Simulation summary

Calculations on the etch step (*O)Si(OH)3 + HF(g) → *OH + SiF(OH)3(g) (HF breaking the last Si-O back bond; once the site has reacted with 2 H2O) on amorphous SiO2 surface with a coverage of 4.1 OH/nm² (four-coordinate Si site, Si-O = 1.61/1.61/1.63/1.65 Å in the initial state, 1.63 Å bond dissociates, 1.45 nm² periodic cell) with r²SCAN+rVV10 (remark: this method missed its lab check on barriers; one patch of a glass that a learned potential made; one site of one small amorphous model; the surface is metastable, as it has a lower form) yield an E(TS) − E(adsorbed reactants) of 1.41 eV, an E(TS) − E(separated reactants) of 0.70 eV and a reverse barrier height measured from the adsorbed product state of 1.54 eV. Calculations on polar orthorhombic (Pca21) ZrO2 with Si on 6.25% of the cation sites ((111) film at 0% biaxial strain, one quasi-random Zr30Si2O64 cell, single domain, axis 1 the long one and 3 along the polarization as counted from fluorite) with DFT-PBEsol (remark: not checked against measurements) yield an elastic constant C44 of 72 GPa, an elastic constant C55 of 36 GPa and an elastic constant C66 of 86 GPa. Calculations on gaseous SiMe2(NCO) (name: (isocyanato)dimethylsilicon) with binary-encounter-Bethe (BEB) theory on Hartree-Fock orbitals with an ωB97M-V threshold (remark: not checked against measurements) yield a peak electron-impact total ionization cross section (TICS) of 12.7 Å² and an energy of the electron-impact ionisation cross-section maximum of 78 eV. Calculations on wurtzite GaN with Sr on 12.5% of the cation sites and Ti on 12.5% of the cation sites (stress-free, one quasi-random Ga36Sr6Ti6N48 cell, single domain) with r²SCAN+rVV10 yield a clamped-ion contribution to the piezoelectric constant e33 of -0.89 C/m², an e33 (internal-strain contribution) of 1.76 C/m² and a clamped-ion elastic stiffness constant c33 of 380 GPa. Calculations on H elimination from adsorbed cyclo[CCCHCHCHCH] to adsorbed cyclo[CCCCHCHCH] plus adsorbed H on the Al-terminated Al3Ti(110) surface with optB88-vdW//rev-vdW-DF2 (remark: the same calculation in rev-vdW-DF2 missed its lab check) yield a reaction barrier measured from the adsorbed reactant of 1.72 eV. Calculations on the gas-phase reaction GaH2(SiH3) → GaH2 + SiH3 with a collision-limit estimate on CCSD(T)//PBE0-D3(BJ) (remark: not checked against measurements) yield an upper-limit estimate of log10(k∞ / s⁻¹) at T = 200 °C of -15.1, an upper-limit estimate of log10(k∞ / s⁻¹) at T = 300 °C of -9.5 and an upper-limit estimate of log10(k∞ / s⁻¹) at T = 400 °C of -5.6. Calculations on Ru(EtCp)(dmpd) adsorbed on Ru(0001) precovered with 5.0 O per nm² (1.59 nm² cell, dmpd: 2,4-dimethylpentadienyl) with rev-vdW-DF2 (remark: this method missed its lab check on clean surfaces) yield a surface binding energy of the adsorbate, Eb (negative if bound) of -1.55 eV and a shift in adsorption energy vs. the clean surface (positive if weaker) of -0.06 eV. Calculations on chlorine adatom on Si-terminated PtSi(011) (axes chosen so that b < a < c) with detailed balance with unit sticking on r²SCAN+rVV10//rev-vdW-DF2 (remark: the same calculation in rev-vdW-DF2 missed its lab check on binding energies) yield a desorption rate constant at 200 °C, log10(k/s⁻¹) of -28.0, a desorption rate constant at 300 °C, log10(k/s⁻¹) of -20.6 and a desorption rate constant at 400 °C, log10(k/s⁻¹) of -15.5.